First-principles data

Compound	Symmetry	System	Method	Remark	Result
Nb5CN4	R-3m, no. 166	at a pressure of 5 GPa	GGA-PBEsol	-	near-Fermi-level density of states (DOS, window half-width ≈ 0.2 eV) 0.424 states/eV per atom
AgCuIn2Se2Te2	C2, no. 5	-	r²SCANh	-	computed minimum direct band gap 0.742 eV
ScPt5In2	I4/mmm, no. 139	-	r²SCAN	-	enthalpy of formation -0.77 eV per atom
Y2Pd4In3	P-3m1, no. 164	-	r²SCAN+rVV10	doubtful: it includes the strain energy of another functional's geometry	enthalpy of formation -0.77 eV per atom